Computed values

## amorphous mixed oxide of indium, gallium and zinc in the atomic proportions 4:1:1, In atom (bonded to 6 O at 2.11 to 2.27 Å), quenched structure 5, no defects
r²SCAN with semicore states results
remark: such values missed their lab check, which had only other elements; a learned potential made the glass; the sign means little, as η is near 1
quadrupole coupling C_Q of ¹¹⁵In: 135 MHz